| compound | symmetry | case | functional | net spin magnetization integrated over the cell [μB] | largest local magnetic moment (spin contribution) [μB] |
|---|---|---|---|---|---|
| Mo$_3$S$_5$Se | P3m1 | Bi at the Mo position (Bi$_{Mo}$) (site 2 of 3), 1 in 12 | HSE06 | 1 | 0.259 |